Simulation summary

bare Mo(110), reaction MoF6 → MoF4* + F* + F* at a full inhibitor layer of butanethiol (bound by BuSH → C4H9S* + ½ H2; 5.9 per nm²), less one molecule per cell,, 1.54 nm² cell / optB88-vdW//r2SCAN+rVV10 (remark: not checked against measurements; the inhibitors move aside, over an unknown barrier) / energy of the adsorbed products relative to the separated reactants: -3.31 eV
aminated monoclinic HfO2(001), with 3.8 bridging NH2 and 3.8 bridging OH per nm², reaction C6H6N* + H* → aniline at a full inhibitor layer of aniline (bound by aniline + NH2* → C6H6N* + NH3; 3.8 per nm²), 1.06 nm² cell / r2SCAN+rVV10 (remark: the slab has a lower form) / transition-state Bader charge of the reacting O atom: -1.32 e / transition-state Bader charge of the reacting H atom: 0.58 e / transition-state Bader charge of the reacting N atom: -1.36 e
clean (0001) surface of cobalt, reaction [C4H9O3P]H* + MoCl5 → [C4H9O3P]MoCl4* + HCl at a full inhibitor layer of butylphosphonic acid (bound by BuPO3H2 → PC4H10O3* + ½ H2; 5.4 per nm²), less one molecule per cell,, 1.47 nm² supercell / optB88-vdW//r2SCAN+rVV10 (remark: not checked against measurements; its electronic state is in doubt) / energy of the adsorbed products relative to the separated reactants: -0.61 eV
clean (0001) surface of ruthenium, dicobalt hexacarbonyl tert-butylacetylene adsorbed on a full inhibitor layer of aniline (bound by aniline → C6H6N* + ½ H2; 1.9 per nm²), surface cell area 1.57 nm², p = 10 Pa / transition-state theory on r2SCAN+rVV10 (remark: not checked against measurements; with estimated vibrations) / lg θeq for molecular adsorption at 250 °C, with no reactions considered: -4.6
distorted cubic TaN(100), bare, reaction [C2H6N]* + HfCl4 → Cl* + [C2H6N]HfCl3 at a full inhibitor layer of bis(dimethylamino)dimethylsilane (bound by SiMe2(NMe2)2 → SiC4H12N* + C2H6N*; 1.3 per nm²), surface cell area 1.54 nm², p = 10 Pa / transition-state theory on rev-vdW-DF2//r2SCAN+rVV10 (remark: not checked against measurements; from a constrained structure, not a true saddle; in the adsorbed product the ligand only bridges to the surface; its electronic state is in doubt; the ideal slab's distortion is peculiar to this cell; the true top may be higher; with estimated vibrations) / lg(r_net / s⁻¹) per site, competing pathways excluded, T = 150 °C: -2.3 / lg(r_net / s⁻¹) per site, competing pathways excluded, T = 250 °C: -1.5 / lg(r_net / s⁻¹) per site, competing pathways excluded, T = 350 °C: -1.4
dehydrated a-SiO2 (1.4 free OH nm⁻², strained and exposed Si), tricarbonyl(trimethylenemethane)ruthenium adsorbed on a full inhibitor layer of butanethiol (bound by BuSH → C4H9S* + H*; 0.7 per nm²), surface cell area 1.45 nm², p = 10 Pa / transition-state theory on r2SCAN+rVV10 (remark: not checked against measurements; one patch of a glass that a learned potential made; the slab has a lower form; with estimated vibrations) / lg θeq for molecular adsorption at 250 °C, with no reactions considered: -7.2
pristine (100) surface of TiN, trimethylindium adsorbed on a full inhibitor layer of aniline (bound by aniline → C6H6N* + ½ H2; 4.5 per nm²), 1.78 nm² supercell / r2SCAN+rVV10 (remark: not checked against measurements) / molecular ΔE_ads (negative for binding): -0.58 eV
clean (111) surface of copper, reaction RuO4 → RuO3* + O* at a full inhibitor layer of isopropanol (bound by iPrOH → C3H7O* + ½ H2; 3.4 per nm²), 1.48 nm² supercell / r2SCAN+rVV10 (remark: not checked against measurements; the inhibitors move aside, over an unknown barrier) / apparent activation energy relative to the separated reactants: -2.81 eV / energy barrier with respect to the adsorbed state: 0.79 eV / change in transition-state energy due to the inhibitor (inhibited − uninhibited, most favorable site on each): 0.00 eV / energy of the adsorbed products relative to the separated reactants: -3.43 eV
clean (110) surface of tungsten, reaction C8H20NSi* + H2O → SiMe2(nBu)(NMe2) + OH* at a full inhibitor layer of butyl(dimethylamino)dimethylsilane (bound by SiMe2(nBu)(NMe2) → SiC8H20N* + ½ H2; 2.0 per nm²), 1.48 nm² supercell / r2SCAN+rVV10 (remark: this method missed its lab check on layers' densities and losses) / energy of the adsorbed products relative to the separated reactants: -0.93 eV / reaction energy including product desorption, relative to the separated reactants: 0.21 eV / ΔE_des (gaseous product): 1.14 eV
bare NiAl(110), bis(ethylcyclopentadienyl)ruthenium adsorbed on a full inhibitor layer of aniline (bound by aniline → C6H6N* + ½ H2; 4.3 per nm²), less one molecule per cell,, 0.92 nm² cell, gas at 10 Pa / transition-state theory on rev-vdW-DF2//r2SCAN+rVV10 (remark: not checked against measurements; crowded by its periodic images; with estimated vibrations) / lg θeq for molecular adsorption at 250 °C, with no reactions considered: -7.7
β-Si3N4(0001) slab with surface densities of 6.0 nm⁻² for Cl and 6.0 nm⁻² for NH, RuO4 adsorbed, surface cell area 1.50 nm², p = 10 Pa / transition-state theory on rev-vdW-DF2//r2SCAN+rVV10 (remark: not checked against measurements) / lg θeq for molecular adsorption at 250 °C, with no reactions considered: -9.7
AlN(0001), with NH2 on three in four of the top Al atoms and NH3 on the rest, carrying the product of Mo(MeCp)(CO)2(NO) → Mo(MeCp)(CO)(NO)* + CO, reaction Mo(MeCp)(CO)(NO)* + H2 → MoH(CO)(NO)* + MeCpH, surface cell area 1.00 nm², p = 10 Pa / transition-state theory on r2SCAN+rVV10 (remark: not checked against measurements; the adsorbed and transition states count from slightly different forms of the surface; the polar slab has an unscreened field; the reference surface relaxed to a lower form) / log10 of the forward prefactor in s⁻¹ at 250 °C, with the adsorbed state as the initial state: 10.7 / log10 of the rate constant from the adsorbed state in s⁻¹ at 250 °C: -2.6
Si0.5Ge0.5(100) whose mixed Si-Ge dimers bear OH on Si and H on Ge, on alternating sides of the row, reaction Ru(tmm)(CO)3 → Ru(tmm)(CO)2* + CO (Ru(tmm)(CO)3 = tricarbonyl(trimethylenemethane)ruthenium) at a full inhibitor layer of (dimethylamino)trimethylsilane (bound by SiMe3(NMe2) + H* → SiC3H9* + C2H7N; 3.3 per nm²), less one molecule per cell,, surface cell area 1.22 nm², p = 10 Pa / transition-state theory on optB88-vdW//r2SCAN+rVV10 (remark: not checked against measurements; a spectator ligand has slipped on or left its metal; from a constrained structure, not a true saddle; one random arrangement of the alloy; the constraint may raise the top; the true top may be higher; with estimated vibrations) / Ea(from adsorbed state, 250 °C) in the Arrhenius rate law: 1.92 eV / log10 of the rate constant from the adsorbed state in s⁻¹ at 250 °C: -6.4 / log10 of the reaction probability at 250 °C: -17.9
bare a-Al2O3, reaction SiMe3(NMe2) → SiC4H12N* + CH3* (SiMe3(NMe2) = (dimethylamino)trimethylsilane), surface cell area 1.11 nm², p = 10 Pa / transition-state theory on optB88-vdW//r2SCAN+rVV10 (remark: r2SCAN+rVV10 missed its lab check on sticking probabilities; one patch of a glass that a learned potential made) / log10 of the rate constant from the adsorbed state in s⁻¹ at 250 °C: 2.0 / log10(k_rev/s⁻¹) at 250 °C: -2.8 / log10 of the one-way (forward) rate per site in s⁻¹ at 250 °C, with no reverse reaction: 2.0
dimerized Si(100)-(2×1) surface saturated with one Cl atom per dimer atom, reaction Cl* + MoOCl4 → MoOCl5* (bound by one of its O in the place of that Cl), 1.18 nm² supercell / r2SCAN+rVV10 (remark: not checked against measurements) / energy of the adsorbed products relative to the separated reactants: -0.05 eV
a-Ta2O5 with an OH site density of 4.7 sites/nm², reaction MoCp2H2 → MoH(C5H5)2* + H* (MoCp2H2 = bis(cyclopentadienyl)dihydridomolybdenum), surface cell area 1.27 nm², p = 10 Pa / transition-state theory on rev-vdW-DF2//r2SCAN+rVV10 (remark: this method missed its lab check on sticking probabilities; one patch of a glass that a learned potential made; the product can fall back, so it assumes a further step that takes 1 s; the slab has a lower form; with estimated vibrations) / lg(r_net / s⁻¹) per site, competing pathways excluded, T = 150 °C: -12.3 / lg(r_net / s⁻¹) per site, competing pathways excluded, T = 250 °C: -12.7 / lg(r_net / s⁻¹) per site, competing pathways excluded, T = 350 °C: -12.9 / lg(r_net / s⁻¹) per site, competing pathways excluded, T = 450 °C: -13.0
clean (111) surface of iridium, reaction Hf(NMe2)4 → C8H23HfN4* + H* (by C-H scission; Hf(NMe2)4 = tetrakis(dimethylamido)hafnium) at a full inhibitor layer of (dimethylamino)trimethylsilane (bound by SiMe3(NMe2) → SiC5H14N* + ½ H2; 1.9 per nm²), surface cell area 1.59 nm², p = 10 Pa / transition-state theory on rev-vdW-DF2//r2SCAN+rVV10 (remark: not checked against measurements; with estimated vibrations) / Ea(from adsorbed state, 250 °C) in the Arrhenius rate law: 1.13 eV / log10 of the rate constant from the adsorbed state in s⁻¹ at 250 °C: -3.2 / log10(k_rev/s⁻¹) at 250 °C: 8.9 / log10 of the reaction probability at 250 °C: -16.5